Task: estimate the DFT (PBEsol) result for Ta substituting for W at a ⟨100⟩ edge dislocation in W (space group Im-3m) (Burgers vector ⟨100⟩, line along ⟨011⟩, glide plane (011), one defect per 8.9 Å of line).
Answer: distance from Ta to its nearest atom (in the bulk) 2.75 Å and Löwdin charge of Ta (in the bulk) 0.07 e

Task: estimate the r²SCAN on HSE06 geometries result for a Ti-for-Hf substitution complexed with a F-for-O substitution in ferroelectric orthorhombic HfO2 (charge -1, spin 1, on the O site with 3 Hf at a mean 2.10 Å, about C1 symmetry, nucleus: Ti with 6 O at 2.16 to 2.39 Å and 1 F at 2.20 Å, part of the defect and with the most spin) (remark: transition-metal guests' couplings missed their lab check; much of the isotropic part may be the PAW potential's error; the electron may be partly the host's own; the orbital term is left out, and may be large; in a test radical the isotropic part was over 25% off the all-electron value).
Answer: isotropic ⁴⁷Ti hyperfine coupling a 21.9 MHz

Q: What does DFT (PBEsol) give for a freestanding 0.2-nm-thick (111)-oriented thin film of Ni (space group Fm-3m) (1 atomic layer, 300 K, current along [1-21]) (remark: not checked against measurements)?
A: The ballistic conductance per width (Fermi level shifted by -0.2 eV) is 7.57 G₀/nm, the ballistic conductance per width (Fermi level shifted by -0.1 eV) is 6.94 G₀/nm, the ballistic conductance per width (Fermi level shifted by +0.1 eV) is 6.66 G₀/nm and the ballistic conductance per width (Fermi level shifted by +0.2 eV) is 5.92 G₀/nm.

Q: What does hybrid DFT (HSE06) give for B on Si's site next to Si on Hf's site in HfSiO4 (space group I41/amd) (in its lowest form at each charge) (remark: not checked against measurements)?
A: The relaxation volume (charge -2, Fermi level at the valence band top) is -2.3 Å³ and the relaxation volume (charge -2, Fermi level at the conduction band bottom) is -10.2 Å³.

Task: estimate the DFT (r2SCAN) result for an O atom (of a hydroxyl; neighbours Ga at 1.90 Å (which has 4 O), In at 2.24 Å (6 O), In at 2.57 Å (4 O); H at 0.989 Å; 0.99 Å from the defect) at interstitial H (charge -1; as a hydroxyl; nearest metals Ga at 2.4 Å, Ga at 2.8 Å, Zn at 2.8 Å, In at 2.9 Å and In at 3.1 Å) in amorphous In-Ga-Zn oxide (In:Ga:Zn = 2:3:1) (remark: not checked against measurements; a learned potential made the glass; it may ionize in a larger cell; metals trap two of the electrons, and in HSE06 such forms are almost never as stable as charge +1; includes a lasting rearrangement of the glass; without the cell's charged background, about 0.2 eV higher per unit of positive charge; with the core hole its sign may differ).
Answer: initial-state O 1s binding-energy shift (relative to its element's mean in the defect-free film) 1.07 eV and initial-state O 1s binding-energy shift (relative to the same atom without the defect) 1.08 eV

Q: What does HSE06-D3(BJ)//r²SCAN+rVV10 give for the reaction Fe* + F* + SiBr4(g) → FeBr* + SiFBr3(g) at a top Fe atom (originally bonded to 5 F) on FeF3(01-12), fivefold site (1.33 nm² cell) (remark: not checked against measurements; a state may be metastable)?
A: The reaction energy of the ligand's uptake is -0.60 eV.

Q: What does RPBE//rev-vdW-DF2 give for the reaction Ru(CH2CHCHCH2)(PhEt)* → Ru(CH2CHCHCH2)* + PhEt* on Ru(0001) precovered with 5.0 O per nm² (1.59 nm² cell, PhEt: ethylbenzene)?
A: The energy of the transition state relative to the gas-phase reactant is 0.64 eV and the energy of the transition state less that on the clean surface, both relative to the gas is 0.96 eV.

Task: estimate the RPBE//r²SCAN+rVV10 result for the etch step (*O)2Si(OH)2 + H2O(g) → (*O)Si(OH)3 + *OH (H2O breaking the Si-O back bond, with a neighbouring group of the surface as the proton's relay; once the site has reacted with 1 H2O) on amorphous SiO2 with a surface concentration of 1.4 free –OH sites/nm² (at the Si that starts bonded to O at 1.61, O at 1.63, O at 1.63 and O at 1.64 Å, whose 1.63 Å bond breaks, 1.45 nm² cell) (remark: not checked against measurements; one patch of a glass that a learned potential made; one site of one small amorphous model; the surface is metastable, as it has a lower form).
Answer: adsorption energy before reaction (negative if bound) -0.14 eV and reaction energy (from the separated reactants to the product, at the best site found) -0.28 eV

Q: What does transition-state theory with Eckart tunneling on ωB97M-V//ωB97X-D3(BJ) give for the gas-phase oxidative addition Mo(CH2CHCH2)Cp(CO) + CH4 → MoH(CH2CHCH2)(CH3)Cp(CO) (remark: this method missed its lab check on rates; may be far slower at low pressure)?
A: The log10 of the rate constant in cm³ molecule⁻¹ s⁻¹ (100 °C, high-pressure limit) is -19.9, the log10 of the rate constant in cm³ molecule⁻¹ s⁻¹ (200 °C, high-pressure limit) is -18.5, the log10 of the rate constant in cm³ molecule⁻¹ s⁻¹ (300 °C, high-pressure limit) is -17.6 and the log10 of the rate constant in cm³ molecule⁻¹ s⁻¹ (400 °C, high-pressure limit) is -16.9.

Task: estimate the DFT (r2SCAN) result for the H interstitial complexed with a F-for-O substitution in alpha-quartz GeO2 (charge 0, atom: Ge with 1 H at 1.49 Å and 3 O at 1.76 to 1.79 Å, 1.5 Å from the defect).
Answer: Bader charge of Ge (ground state) 2.21 e and change in the Bader charge of Ge (from the perfect crystal) -0.31 e

Q: What does transition-state theory on r²SCAN+rVV10 give for the reaction SiHCl3(g) → SiCl3* + H* (dissociative adsorption) at facing atoms of two dimer rows (bare Si and bare Si) on (2×1) Si(001) at zero adsorbate coverage (2.36 nm² cell) (remark: this method missed its lab check on barriers; a bare dimer is flat rather than buckled in some state; a spin crossing wasn't calculated)?
A: The log10 of the rate of crossing the barrier in s⁻¹ (from the gas at 1 Torr, per free site, 400 °C) is -1.4, the log10 of the rate of crossing the barrier in s⁻¹ (from the gas at 1 Torr, per free site, 600 °C) is -0.5, the log10 of the rate of crossing the barrier in s⁻¹ (from the gas at 1 Torr, per free site, 800 °C) is 0.0, the log10 of the rate of crossing the barrier in s⁻¹ (from the gas at 1 Torr, per free site, 1000 °C) is 0.5, the log10 of the rate constant of crossing the barrier in s⁻¹ (from the adsorbed state, 400 °C) is 6.7 and the log10 of the rate constant of crossing the barrier in s⁻¹ (from the adsorbed state, 600 °C) is 8.0.

Task: estimate the ωB97X-D3(BJ) result for the IrCl3···SiH2Cl2 precursor complex on the gas-phase oxidative-addition pathway to IrH(SiHCl2)Cl3 (triplet).
Answer: Si-H distance (bond that the reaction breaks) 1.46 Å, Si-H Mayer bond order (bond that the reaction breaks) 0.95, Ir-Si distance (bond that the reaction forms) 3.64 Å, Ir-Si Mayer bond order (bond that the reaction forms) 0.00, Ir-H distance (bond that the reaction forms) 3.94 Å and Ir-H Mayer bond order (bond that the reaction forms) 0.00

Q: What does DFT (r2SCAN) give for a Ga atom (bonded to 5 O at 1.87 to 2.23 Å) in amorphous Ga-Zn oxide (Ga:Zn = 5:1) (defect-free, quenched sample 6) (remark: such values missed their lab check; a learned potential made the glass)?
A: The quadrupole coupling C_Q of ⁷¹Ga is -11.4 MHz and the field-gradient asymmetry η is 0.42.

Q: What does hybrid DFT (HSE06) give for Mg on Al's site next to interstitial H in wurtzite AlN (space group P63mc) (net spin 0 μB at charge 0 and 1 μB at charge -1, in a metastable form at charge -1) (remark: one charge is never the lowest (negative U); such energies were too low in their lab check)?
A: The vertical photoionization energy (electron release from charge -1) is 4.22 eV and the vertical emission energy if radiative (hole capture at charge -1) is 1.37 eV.

Task: estimate the DFT (r2SCAN) result for substitutional Na on the Ir site in amorphous Ir45Ta55 (mean over sites) (remark: not checked against measurements; a learned potential made the glass; only 2 sites gave a value).
Answer: substitution energy (against bulk Na and bulk Ir) 3.41 eV

Q: What does LAK on r²SCAN geometries give for a Ga atom (bonded to 5 O; 2.14 Å from the defect) at an O vacancy (charge +2; the missing O was bonded to 3 Ga; nearest metals Ga at 1.8 Å, Ga at 2.1 Å, Ga at 2.4 Å, Ga at 2.8 Å and Ga at 3.3 Å) in glassy Ga2O3 (remark: such values missed their lab check; a learned potential made the glass; the structure isn't a minimum in HSE06; includes a lasting rearrangement of the glass)?
A: The quadrupole coupling C_Q of ⁷¹Ga is 12.6 MHz.

Q: What does r²SCAN+rVV10 give for one He atom in Hf2Si2O5N2 with an amorphous structure (at one cell's lowest site, centred 2.69 Å from the nearest atom of the undisturbed glass, closest contact He to O 2.70 Å, at rest) (remark: a learned potential made the glass)?
A: The harmonic wavenumber of the guest with the glass held still (highest mode) is 210 cm-1, the harmonic wavenumber of the guest with the glass held still (2nd highest mode) is 150 cm-1 and the harmonic wavenumber of the guest with the glass held still (3rd highest mode) is 120 cm-1.

Q: What does rev-vdW-DF2 give for NO adsorbed on the (111) face of iridium with an existing adlayer of 1.9 EtCp/nm² (1.61 nm² cell) (remark: this method missed its lab check on clean surfaces; the layer rearranges into a lower form than its reference)?
A: The adsorption energy (negative if bound) is -2.32 eV.

Q: What does B3LYP-D4/C-PCM give for the second transition state in the aqueous cleavage of the Si-Si bond of Si(OH)3-Si(OH)3 (a cluster model of silicon) by water (3 further explicit waters, in pure water, associative path; at this point: Si-Si breaks)?
A: The Si-Si distance (bond to the leaving group) is 2.890 Å and the magnitude of the imaginary frequency is 141 cm-1.

Task: estimate the HSE06 on r²SCAN geometries result for an O atom (bonded to 1 In and 3 Zn; 3.91 Å from the defect) at an O vacancy (charge 0; the missing O was bonded to 3 In and 1 Zn; nearest metals Zn at 1.6 Å, In at 2.1 Å, In at 2.3 Å, In at 2.8 Å and In at 2.9 Å) in In-Ga-Zn oxide (amorphous, 5:1:6 metal atomic ratio) (remark: such values missed their lab check; a learned potential made the glass).
Answer: quadrupole coupling C_Q of ¹⁷O -1.45 MHz

Q: What does HSE06 ΔSCF on r²SCAN+rVV10 geometries give for a Cl atom (in Cl3Hf; bonded to Hf) of reacted HfCl4 (split into Cl3Hf (on In and O) and Cl (on In)) on bare bixbyite In2O3(111) (coverage 0.56 per nm²) (remark: not checked against measurements; other products may be lower)?
A: The core-level Cl 2p3/2 binding-energy shift (relative to Cl bonded to Hf in gaseous HfCl4) is -2.52 eV.

Task: estimate the r²SCAN+rVV10 result for SiH2Cl2 on the As-dimer-terminated GaAs(100)-(2×2) surface with one H on each dimer (coverage 0.78 per nm², intact) (remark: not checked against measurements).
Answer: adsorption energy (negative if bound) -0.41 eV

Task: estimate the PW6B95-D3(BJ)//ωB97X-D3(BJ) result for the homogeneous gas reaction in which Ti(CH3)Cl3 and SiH2I2 swap ligands to yield TiCl3I and SiH2ICH3 (remark: not checked against measurements).
Answer: reaction enthalpy at 298 K -76.0 kJ/mol

Q: What does CCSD(T)//ωB97X-D3(BJ) give for the gas-phase dissociative ionization e⁻ + SiF3(OtBu) → SiF3 + OtBu⁺ (rearranged) + 2 e⁻ (remark: not checked against measurements)?
A: The thermochemical threshold energy at 0 K is 11.53 eV.

Q: What does DFT (r2SCAN) give for 4H-SiC:Zn (P63mc, 1.56% of Si sites, [Zn] = 7.6×10²⁰ cm⁻³) (periodic array of neutral dopants, site beside 4 C (hexagonal), at the undoped r2SCAN lattice, site symmetry 3m, no spin-orbit coupling) (remark: not checked against measurements; another form is close in energy, and other methods may prefer it; one dopant per cell can't show mixed charge states)?
A: The number of free carriers per dopant in the host's bands is 0.00.

Task: estimate the hybrid DFT (HSE06) result for an Y-for-Al substitution complexed with a La-for-Al substitution in alpha-Al2O3 (charge -1, spin 1/2, about C1 symmetry, nucleus: La with 9 O at 2.18 to 3.06 Å, part of the defect, 3.37 Å from the atom with the most spin) (remark: hardly checked against measurements for such a metal; the isotropic part lacks core polarization).
Answer: isotropic ¹³⁹La hyperfine coupling a 123 MHz and axial ¹³⁹La hyperfine coupling b (A∥ = a + 2b) 7.80 MHz

Task: estimate the RPBE result for Si diffusion along the Σ11 (332)[1-10] symmetric tilt grain boundary in bcc Mo (remark: the same calculation in r2SCAN missed its lab check).
Answer: migration barrier of the pair of substitutional Si and a vacancy on Mo sites (along [1-10]) 1.84 eV, migration barrier of the pair of substitutional Si and a vacancy on Mo sites (along [11-3]) 1.62 eV, migration barrier of the Si interstitial or interstitialcy (along [1-10]) 2.29 eV and migration barrier of the Si interstitial or interstitialcy (along [11-3]) 1.80 eV

Q: What does hybrid DFT (HSE06) give for a N-for-O substitution complexed with a N-for-O substitution in rocksalt MgO (charge +2, spin 1, about D2h symmetry)?
A: The net spin on all the Mg atoms is 0.19 electrons, the net spin on all the N atoms is 1.69 electrons and the net spin on all the O atoms is 0.12 electrons.

Task: estimate the hybrid DFT (HSE06) result for an In vacancy complexed with a Se-for-P substitution in zincblende InP (in its lowest form at each charge) (remark: the spin is unsure).
Answer: transition level above the valence band top at a hydrostatic volume change of -1.5% (0/-1) 0.386 eV, transition level above the valence band top at a hydrostatic volume change of +1.5% (0/-1) 0.475 eV, transition level above the valence band top at -2% biaxial strain in the (001) plane in the most favourable orientation (0/-1) 0.316 eV, transition level above the valence band top at +2% biaxial strain in the (001) plane in the most favourable orientation (0/-1) 0.368 eV, transition level above the valence band top at -1% strain under uniaxial stress along [110] in the most favourable orientation (0/-1) 0.361 eV and transition level above the valence band top at +1% strain under uniaxial stress along [110] in the most favourable orientation (0/-1) 0.419 eV

Task: estimate the rev-vdW-DF2 result for an ordered monolayer of the phosphonic acid C18H39O3P (R-PO(OH)2 → RPO3* + H2, R = octadecyl) on pristine Rh(111) (remark: not checked against measurements; a small difference, which magnifies errors).
Answer: reaction energy per added molecule (on going from 3.22 to 4.02 per nm², negative if favourable) -2.6 eV and reaction energy per added molecule (on going from 4.02 to 4.60 per nm², negative if favourable) -1.8 eV

Task: estimate the PBEsol on r²SCAN geometries result for a Si-for-Ir substitution in IrAl (space group Pm-3m) (remark: not checked against measurements).
Answer: solution energy (against bulk Si and bulk Ir) 2.91 eV

Q: What does r²SCAN+rVV10 give for a single Al adatom at a close-packed step of Pt(100) (remark: this method missed its lab check on metal adatoms; the program warned about an electronic state)?
A: The adsorption energy at the step's foot, from the free atom (negative if bound) is -6.464 eV.